Relaxed structures from a DFT study of interstitial Cu at the Sb core of the 90° Shockley partial in GaSb (F-43m)

They can include metastable forms and reference structures, such as a clean host or a free molecule. Learned potentials proposed many of the starting structures, and made any amorphous part.

The host after the guest has left (288 Ga and 288 Sb atoms), relaxed in r2SCAN:
576
Lattice="21.2393 -21.3152 0.0118 23.7565 21.3152 -0.032 0 0 17.3492" pbc="T T T"
Ga 24.574 -17.306 0.043
Sb 16.929 -14.681 0.035
Sb 24.469 -14.647 0.023
Ga 19.441 -13.778 0.032
Ga 26.937 -13.711 0.006
Sb 11.874 -11.126 0.025
Sb 19.429 -11.11 0.02
Ga 14.395 -10.219 0.005
Ga 21.941 -10.218 0.008
Sb 21.995 -7.555 0.004
Ga 16.986 -6.664 0.005
Ga 9.315 -6.625 0.027
Sb 9.226 -3.956 0.037
Sb 17.116 -4 -0.003
Ga 4.163 -3.099 0.05
Ga 19.671 -3.127 -0.004
Sb 20.022 -0.478 -0.005
Sb 38.264 3 0.037
Sb 8.253 3.115 -0.002
Sb 15.506 3.221 -0.006
Ga 17.986 4.033 -0.013
Ga 40.773 3.965 0.03
Sb 25.491 6.665 -0.017
Ga 20.549 7.54 -0.015
Ga 35.603 7.483 0.003
Ga 28.007 7.562 -0.022
Sb 20.586 10.185 -0.007
Sb 28.06 10.226 -0.008
Ga 23.068 11.097 -0.006
Ga 30.577 11.112 -0.011
Sb 23.04 13.753 0.01
Sb 30.56 13.782 -0.002
Ga 18.08 14.537 0.017
Ga 25.528 14.655 0.009
Sb 25.427 17.314 0.024
Ga 20.43 18.172 0.041
Sb 22.096 -18.209 0.06
Sb 39.255 -4.143 0.063
Sb 41.306 -0.49 0.135
Sb 3.79 -0.442 0.149
Ga 8.596 0.434 0.1
Ga 1.256 0.453 0.119
Ga 38.746 0.36 0.235
Ga 14.94 0.661 0.34
Ga 12.652 0.656 1.349
Sb 13.238 -3.873 2.015
Sb 31.276 -0.45 2.048
Ga 33.885 0.348 2.008
Sb 11.86 3.148 2.028
Sb 30.627 -11.078 2.129
Ga 33.124 -10.252 2.14
Sb 33.127 -7.62 2.133
Ga 35.631 -6.849 2.133
Ga 13.181 -6.566 2.105
Ga 28.243 -6.64 2.136
Sb 35.636 -4.238 2.098
Sb 28.375 -3.982 2.127
Ga 15.866 -3.062 2.145
Ga 30.88 -3.087 2.113
Ga 26.26 0.466 2.134
Sb 34.266 3.01 2.108
Sb 26.594 3.117 2.14
Ga 29.143 4.01 2.129
Ga 7.019 4.064 2.138
Ga 14.274 4.137 2.126
Sb 29.263 6.677 2.145
Ga 31.805 7.544 2.145
Ga 9.408 7.605 2.096
Sb 16.864 10.158 2.145
Sb 18.335 -18.219 2.236
Ga 20.829 -17.309 2.224
Sb 20.721 -14.653 2.201
Sb 28.177 -14.608 2.157
Ga 15.632 -13.82 2.205
Ga 23.217 -13.759 2.188
Sb 15.643 -11.127 2.185
Sb 23.196 -11.099 2.175
Ga 10.622 -10.178 2.195
Ga 18.165 -10.224 2.19
Ga 25.689 -10.19 2.167
Sb 10.642 -7.476 2.19
Sb 18.219 -7.549 2.191
Sb 25.742 -7.535 2.156
Ga 20.748 -6.669 2.175
Sb 5.467 -3.961 2.223
Sb 20.888 -4.005 2.179
Ga 38.057 -3.274 2.247
Ga 23.42 -3.101 2.157
Ga 7.977 -3.023 2.25
Sb 16.406 -0.442 2.241
Sb 23.72 -0.447 2.169
Ga 18.901 0.423 2.192
Sb 4.582 3.108 2.2
Sb 19.14 3.079 2.157
Ga 36.895 3.82 2.192
Ga 21.634 3.982 2.156
Sb 36.871 6.537 2.177
Sb 21.761 6.639 2.156
Sb 14.341 6.749 2.152
Ga 16.845 7.53 2.15
Ga 24.256 7.553 2.153
Sb 24.309 10.214 2.165
Sb 31.854 10.229 2.155
Ga 19.346 11.043 2.165
Ga 26.811 11.119 2.163
Sb 19.322 13.681 2.183
Sb 26.796 13.784 2.178
Ga 21.782 14.621 2.181
Ga 29.304 14.687 2.176
Sb 21.68 17.275 2.2
Ga 24.142 18.191 2.193
Sb 23.786 20.85 2.231
Ga 42.515 0.45 2.271
Ga 5.089 0.465 2.296
Sb 7.677 -0.357 2.439
Sb 37.658 -0.674 2.482
Sb 12.662 -0.384 3.88
Ga 12.083 -2.984 4.236
Sb 35.047 -0.668 4.159
Ga 30.054 0.46 4.235
Ga 10.661 4.106 4.228
Sb 10.642 6.737 4.248
Ga 26.951 -13.742 4.34
Sb 26.924 -11.086 4.329
Ga 14.385 -10.183 4.343
Ga 21.945 -10.221 4.344
Ga 29.411 -10.192 4.305
Sb 22.004 -7.559 4.335
Sb 14.415 -7.484 4.314
Sb 29.446 -7.544 4.305
Ga 31.943 -6.688 4.299
Ga 24.51 -6.649 4.323
Sb 24.658 -3.991 4.315
Sb 32.023 -4.039 4.287
Ga 34.531 -3.264 4.265
Ga 19.632 -3.106 4.343
Ga 27.172 -3.083 4.295
Sb 27.508 -0.435 4.276
Sb 15.423 3.092 4.272
Sb 22.849 3.092 4.324
Sb 30.398 3.109 4.29
Sb 8.189 3.229 4.34
Ga 32.993 3.93 4.288
Ga 17.915 3.956 4.318
Ga 25.367 4.01 4.311
Sb 18.036 6.607 4.316
Sb 33.06 6.617 4.308
Sb 25.502 6.675 4.319
Ga 20.524 7.508 4.325
Ga 35.606 7.484 4.339
Ga 13.12 7.597 4.32
Ga 28.02 7.58 4.314
Sb 13.119 10.22 4.309
Sb 20.571 10.159 4.334
Sb 28.083 10.251 4.327
Ga 15.629 11.014 4.31
Ga 23.053 11.081 4.334
Ga 30.607 11.158 4.324
Sb 15.621 13.634 4.301
Sb 23.027 13.74 4.349
Sb 30.625 13.845 4.336
Ga 25.513 14.644 4.346
Sb 22.101 -18.203 4.393
Ga 24.581 -17.299 4.378
Sb 16.939 -14.685 4.374
Sb 24.469 -14.643 4.356
Ga 19.448 -13.78 4.37
Sb 11.876 -11.126 4.361
Sb 19.436 -11.115 4.354
Ga 16.961 -6.627 4.358
Ga 9.397 -6.507 4.368
Sb 39.272 -4.148 4.403
Sb 17.057 -3.953 4.365
Sb 9.421 -3.792 4.378
Ga 4.13 -3.109 4.382
Sb 19.974 -0.456 4.421
Sb 3.755 -0.45 4.397
Ga 15.149 0.418 4.393
Ga 22.513 0.44 4.359
Ga 1.239 0.458 4.41
Sb 38.281 2.994 4.375
Ga 40.781 3.965 4.37
Ga 18.088 14.536 4.357
Sb 25.403 17.302 4.362
Ga 20.447 18.168 4.379
Sb 41.385 -0.489 4.467
Ga 38.862 0.369 4.562
Ga 8.783 0.663 4.707
Ga 11.067 0.645 5.708
Sb 31.233 -0.45 6.412
Ga 33.825 0.34 6.391
Ga 26.293 0.467 6.449
Sb 11.81 3.14 6.377
Ga 9.414 7.583 6.435
Sb 20.722 -14.656 6.542
Sb 28.171 -14.604 6.525
Ga 15.627 -13.824 6.534
Ga 23.219 -13.762 6.528
Sb 15.643 -11.132 6.508
Sb 23.195 -11.101 6.514
Sb 30.628 -11.092 6.468
Ga 10.621 -10.183 6.527
Ga 18.166 -10.236 6.519
Ga 25.687 -10.192 6.495
Ga 33.115 -10.239 6.483
Sb 18.227 -7.564 6.507
Sb 33.123 -7.612 6.474
Sb 10.64 -7.482 6.533
Sb 25.738 -7.535 6.491
Ga 35.626 -6.844 6.477
Ga 20.754 -6.678 6.502
Ga 13.175 -6.569 6.502
Ga 28.237 -6.638 6.474
Sb 35.638 -4.236 6.453
Sb 5.438 -3.989 6.539
Sb 20.898 -4.016 6.493
Sb 28.366 -3.982 6.467
Sb 13.225 -3.873 6.489
Ga 23.43 -3.109 6.483
Ga 30.87 -3.09 6.455
Ga 7.938 -3.046 6.529
Sb 23.773 -0.459 6.486
Sb 34.25 3.001 6.459
Sb 4.572 3.12 6.54
Sb 19.111 3.068 6.494
Sb 26.602 3.119 6.474
Ga 36.884 3.81 6.522
Ga 14.295 4.001 6.459
Ga 21.618 3.968 6.486
Ga 29.147 4.011 6.461
Ga 7.024 4.072 6.534
Sb 36.866 6.531 6.51
Sb 21.753 6.629 6.493
Sb 14.32 6.652 6.472
Sb 29.265 6.678 6.478
Ga 16.817 7.496 6.479
Ga 24.25 7.543 6.487
Ga 31.805 7.545 6.475
Sb 16.854 10.133 6.476
Sb 24.304 10.205 6.5
Sb 31.852 10.229 6.49
Ga 19.337 11.032 6.504
Ga 26.804 11.108 6.496
Sb 19.32 13.676 6.525
Sb 26.784 13.77 6.511
Ga 21.782 14.622 6.523
Ga 29.288 14.666 6.5
Sb 21.686 17.278 6.547
Ga 24.151 18.198 6.542
Sb 18.338 -18.227 6.578
Ga 20.83 -17.315 6.564
Ga 38.056 -3.252 6.563
Ga 15.819 -3.023 6.557
Sb 7.333 -0.429 6.638
Ga 18.666 0.428 6.582
Ga 42.559 0.443 6.628
Ga 4.85 0.457 6.604
Sb 23.85 20.863 6.586
Sb 37.605 -0.66 6.671
Sb 16.066 -0.362 6.74
Sb 11.062 -0.418 8.217
Sb 34.991 -0.659 8.547
Ga 29.406 -10.195 8.636
Sb 14.448 -7.536 8.648
Sb 29.439 -7.55 8.639
Ga 31.933 -6.694 8.64
Sb 32.008 -4.051 8.625
Ga 34.504 -3.251 8.605
Ga 27.155 -3.084 8.634
Ga 11.728 -3.013 8.565
Sb 27.461 -0.433 8.628
Ga 22.544 0.437 8.643
Ga 29.993 0.467 8.576
Sb 30.386 3.111 8.629
Ga 32.98 3.943 8.625
Ga 25.359 4.002 8.643
Ga 10.675 4.09 8.563
Sb 33.053 6.627 8.646
Sb 10.633 6.72 8.604
Ga 13.119 7.566 8.635
Ga 28.008 7.56 8.65
Sb 13.117 10.197 8.631
Ga 15.626 10.996 8.642
Sb 15.619 13.617 8.633
Sb 22.095 -18.211 8.741
Ga 24.572 -17.308 8.72
Sb 16.929 -14.685 8.709
Sb 24.467 -14.649 8.699
Ga 19.439 -13.779 8.706
Ga 26.936 -13.712 8.681
Sb 11.874 -11.127 8.698
Sb 19.428 -11.111 8.694
Sb 26.914 -11.068 8.668
Ga 14.394 -10.22 8.679
Ga 21.94 -10.219 8.682
Sb 21.993 -7.556 8.677
Ga 16.986 -6.665 8.679
Ga 24.503 -6.655 8.662
Ga 9.315 -6.625 8.702
Sb 39.252 -4.133 8.73
Sb 9.225 -3.955 8.713
Sb 17.117 -4 8.67
Sb 24.641 -3.995 8.658
Ga 4.162 -3.1 8.729
Ga 19.671 -3.127 8.668
Sb 20.024 -0.478 8.664
Sb 38.263 2.988 8.702
Sb 8.253 3.115 8.674
Sb 22.842 3.089 8.654
Sb 15.506 3.221 8.668
Ga 17.986 4.032 8.661
Ga 40.766 3.961 8.703
Sb 18.065 6.663 8.654
Sb 25.492 6.663 8.655
Ga 20.55 7.54 8.663
Ga 35.602 7.481 8.673
Sb 20.586 10.184 8.674
Sb 28.06 10.225 8.665
Ga 23.068 11.097 8.672
Ga 30.577 11.112 8.661
Sb 23.039 13.753 8.69
Sb 30.56 13.782 8.672
Ga 18.076 14.546 8.69
Ga 25.527 14.655 8.687
Sb 25.425 17.314 8.707
Ga 20.43 18.173 8.713
Sb 41.321 -0.491 8.78
Sb 3.787 -0.442 8.835
Ga 38.766 0.34 8.806
Ga 8.595 0.434 8.778
Ga 1.252 0.452 8.817
Ga 14.941 0.66 9.014
Ga 12.654 0.656 10.023
Sb 13.24 -3.873 10.689
Sb 31.155 -0.459 10.743
Ga 33.696 0.348 10.661
Sb 11.861 3.148 10.702
Sb 28.174 -14.611 10.832
Sb 23.19 -11.104 10.849
Sb 30.622 -11.084 10.804
Ga 33.119 -10.262 10.814
Ga 25.683 -10.196 10.841
Sb 33.118 -7.633 10.806
Sb 25.732 -7.541 10.831
Ga 35.622 -6.871 10.81
Ga 20.746 -6.672 10.849
Ga 13.181 -6.566 10.779
Ga 28.231 -6.649 10.81
Sb 35.613 -4.267 10.774
Sb 28.351 -3.993 10.801
Ga 15.868 -3.061 10.819
Ga 23.416 -3.103 10.83
Ga 30.851 -3.106 10.787
Sb 23.707 -0.449 10.84
Ga 26.24 0.467 10.802
Sb 34.223 2.992 10.789
Sb 19.142 3.079 10.83
Sb 26.589 3.117 10.813
Ga 21.636 3.979 10.83
Ga 29.137 4.011 10.799
Ga 7.019 4.062 10.813
Ga 14.275 4.137 10.8
Sb 36.859 6.522 10.846
Sb 21.762 6.637 10.832
Sb 14.341 6.748 10.826
Sb 29.261 6.678 10.818
Ga 16.847 7.527 10.823
Ga 31.801 7.549 10.816
Ga 9.405 7.6 10.77
Ga 24.258 7.551 10.828
Sb 16.865 10.153 10.817
Sb 24.31 10.212 10.84
Sb 31.853 10.232 10.828
Ga 19.343 11.051 10.842
Ga 26.811 11.118 10.838
Sb 18.323 -18.226 10.912
Ga 20.819 -17.316 10.901
Sb 20.714 -14.659 10.876
Ga 15.621 -13.83 10.877
Ga 23.211 -13.764 10.863
Sb 15.639 -11.135 10.859
Ga 10.623 -10.18 10.868
Ga 18.161 -10.229 10.865
Sb 18.216 -7.552 10.865
Sb 10.643 -7.477 10.864
Sb 5.467 -3.962 10.9
Sb 20.885 -4.007 10.853
Ga 38.018 -3.267 10.898
Ga 7.977 -3.023 10.926
Sb 16.41 -0.442 10.915
Ga 18.907 0.422 10.866
Sb 4.581 3.106 10.876
Ga 36.865 3.797 10.851
Sb 19.314 13.693 10.86
Sb 26.797 13.782 10.855
Ga 21.776 14.627 10.858
Ga 29.304 14.685 10.851
Sb 21.668 17.281 10.882
Ga 24.132 18.193 10.873
Sb 23.749 20.847 10.92
Sb 37.539 -0.67 10.994
Ga 42.457 0.436 10.965
Ga 5.087 0.463 10.979
Sb 7.675 -0.357 11.117
Sb 12.666 -0.384 12.555
Sb 34.922 -0.67 12.745
Ga 34.486 -3.266 12.917
Ga 12.086 -2.984 12.91
Ga 29.978 0.472 12.921
Sb 15.424 3.092 12.946
Ga 10.662 4.105 12.903
Sb 10.642 6.736 12.922
Sb 16.925 -14.697 13.048
Sb 24.464 -14.647 13.031
Ga 19.437 -13.789 13.044
Ga 26.946 -13.748 13.015
Sb 11.875 -11.13 13.035
Sb 19.43 -11.122 13.028
Sb 26.917 -11.093 13.004
Ga 14.384 -10.185 13.017
Ga 21.94 -10.227 13.019
Ga 29.403 -10.203 12.979
Sb 21.998 -7.564 13.01
Sb 29.432 -7.557 12.979
Sb 14.415 -7.486 12.988
Ga 24.504 -6.654 12.998
Ga 31.928 -6.709 12.971
Ga 16.96 -6.629 13.032
Ga 9.399 -6.508 13.043
Sb 31.993 -4.065 12.955
Sb 17.057 -3.954 13.04
Sb 24.647 -3.996 12.992
Ga 19.632 -3.107 13.019
Ga 27.158 -3.087 12.973
Sb 27.456 -0.435 12.96
Ga 22.514 0.438 13.039
Sb 38.243 2.992 13.046
Sb 22.849 3.09 13
Sb 30.38 3.113 12.967
Sb 8.191 3.227 13.014
Ga 32.973 3.946 12.955
Ga 40.76 3.949 13.043
Ga 17.916 3.956 12.992
Ga 25.366 4.009 12.987
Sb 18.037 6.607 12.991
Sb 33.051 6.627 12.983
Sb 25.503 6.673 12.995
Ga 20.524 7.508 12.999
Ga 35.603 7.478 13.009
Ga 13.12 7.594 12.994
Ga 28.021 7.579 12.989
Sb 13.118 10.216 12.983
Sb 20.57 10.161 13.007
Sb 28.084 10.25 13.002
Ga 15.631 11.001 12.984
Ga 23.052 11.082 13.008
Ga 30.607 11.158 12.999
Sb 15.624 13.618 12.97
Sb 23.024 13.741 13.024
Sb 30.626 13.845 13.011
Ga 18.075 14.563 13.029
Ga 25.511 14.644 13.021
Sb 25.399 17.302 13.037
Sb 22.096 -18.206 13.068
Ga 24.577 -17.302 13.053
Sb 39.242 -4.114 13.071
Sb 9.424 -3.793 13.052
Ga 4.126 -3.109 13.058
Sb 3.74 -0.451 13.075
Sb 19.974 -0.456 13.098
Ga 15.153 0.418 13.067
Ga 1.216 0.453 13.091
Ga 20.426 18.184 13.055
Sb 41.258 -0.487 13.155
Ga 38.658 0.335 13.167
Ga 8.789 0.663 13.381
Ga 11.072 0.646 14.381
Ga 33.751 0.356 14.947
Sb 30.624 -11.097 15.142
Sb 33.117 -7.624 15.145
Ga 35.623 -6.872 15.141
Ga 28.232 -6.643 15.148
Sb 35.612 -4.267 15.091
Sb 28.355 -3.987 15.142
Ga 30.858 -3.101 15.121
Sb 31.187 -0.455 15.064
Ga 26.283 0.468 15.146
Sb 34.234 3.001 15.117
Sb 11.811 3.141 15.052
Ga 14.296 4.002 15.134
Ga 29.143 4.015 15.14
Sb 14.32 6.652 15.147
Ga 9.413 7.579 15.11
Sb 18.329 -18.227 15.25
Ga 20.825 -17.317 15.236
Sb 20.717 -14.658 15.215
Sb 28.17 -14.606 15.199
Ga 15.623 -13.827 15.208
Ga 23.215 -13.765 15.203
Sb 15.64 -11.134 15.183
Sb 23.192 -11.103 15.189
Ga 10.622 -10.184 15.201
Ga 18.164 -10.238 15.194
Ga 25.684 -10.195 15.17
Ga 33.112 -10.249 15.158
Sb 18.226 -7.565 15.183
Sb 10.641 -7.483 15.208
Sb 25.733 -7.538 15.166
Ga 20.753 -6.679 15.178
Ga 13.175 -6.569 15.177
Sb 5.44 -3.99 15.211
Sb 20.896 -4.017 15.17
Sb 13.226 -3.874 15.164
Ga 23.428 -3.11 15.163
Ga 7.94 -3.047 15.202
Ga 15.82 -3.023 15.232
Sb 23.767 -0.46 15.173
Sb 4.573 3.119 15.212
Sb 19.111 3.069 15.17
Sb 26.598 3.12 15.154
Ga 36.871 3.81 15.2
Ga 21.618 3.967 15.162
Ga 7.024 4.071 15.208
Sb 36.86 6.53 15.188
Sb 21.754 6.628 15.167
Sb 29.263 6.681 15.157
Ga 16.818 7.495 15.155
Ga 24.251 7.543 15.162
Ga 31.803 7.549 15.154
Sb 16.855 10.13 15.153
Sb 24.304 10.204 15.173
Sb 31.852 10.231 15.167
Ga 19.334 11.038 15.174
Ga 26.805 11.107 15.17
Sb 19.314 13.684 15.191
Sb 26.785 13.769 15.183
Ga 21.777 14.625 15.195
Ga 29.289 14.665 15.174
Sb 21.676 17.283 15.217
Ga 24.141 18.199 15.214
Ga 38.017 -3.283 15.261
Sb 7.336 -0.429 15.308
Ga 18.668 0.428 15.259
Ga 42.497 0.438 15.296
Ga 4.854 0.457 15.272
Sb 23.807 20.861 15.258
Sb 16.067 -0.361 15.415
Sb 37.56 -0.682 15.48
Sb 11.063 -0.418 16.889
Sb 34.971 -0.687 17.035
Ga 11.729 -3.013 17.238
Ga 10.676 4.09 17.238
Sb 26.916 -11.066 17.342
Ga 29.409 -10.194 17.311
Sb 14.448 -7.535 17.323
Sb 29.443 -7.547 17.313
Ga 24.505 -6.654 17.339
Ga 31.938 -6.695 17.312
Sb 24.646 -3.994 17.337
Sb 32.01 -4.049 17.292
Ga 34.517 -3.287 17.251
Ga 27.16 -3.083 17.315
Sb 27.484 -0.433 17.312
Ga 22.542 0.438 17.327
Ga 30.025 0.467 17.267
Sb 22.841 3.09 17.332
Sb 30.39 3.113 17.306
Ga 32.984 3.937 17.296
Ga 25.359 4.004 17.322
Sb 33.055 6.623 17.321
Sb 10.633 6.721 17.279
Sb 18.064 6.664 17.331
Ga 13.12 7.566 17.311
Sb 13.117 10.197 17.308
Ga 15.626 10.997 17.318
Sb 15.619 13.619 17.308
